DFT results

reaction Ru(Me-amd)2(CO)2* → Ru(Me-amd)(CO)2* + Me-amd* on Ru/Si-terminated CsCl-type RuSi(110), Me-amd: N,N'-dimethylacetamidinate by optB88-vdW//rev-vdW-DF2 (remark: this method puts whole depositions too far uphill) -> surface reaction energy ΔE, each adsorbate in its own cell -2.74 eV
Si(100)-(2×1):F with one F on each dimer atom, etch step (*Si)2(*SiF)Si• + CHF3(g) → (*Si)2(*SiF)SiF + CHF2(g) (the dangling bond taking F from CHF3), surface area of 1.18 nm² per cell by r2SCAN+rVV10 -> ΔZPE_ads (before reaction) 0.02 eV, ZPVE correction to ΔE_rxn (separated products relative to separated reactants) -0.09 eV
α-cristobalite SiO2 (101) with silanol number α_OH = 4.9 nm⁻² (single silanols), C atom (in C9H17HfN2O3; bonded to 3 H and N; one of 4 alike) of the adsorbed product of the step O-Hf(C5H5)(NMe2)2* + O3 → O-Hf(NMe2)2(C5H5O3)* (earlier: HfCp(NMe2)3 binds at O-H and loses NMe2 as HNMe2), adsorption density 0.61 nm⁻² by PBEsol ΔSCF on r2SCAN+rVV10 geometries (remark: not checked against measurements; the product may have lower forms) -> C 1s binding energy shift vs. C bound to 3 H and N in HfCp(NMe2)3 vapor 0.27 eV
wurtzite Al0.67Sc0.33N with La on 16.7% of the cation sites, (0001) film at -1% biaxial strain, one quasi-random Al24Sc16La8N48 cell by PBEsol (remark: not checked against measurements) -> open-circuit longitudinal sound velocity along the c axis 7.16 km/s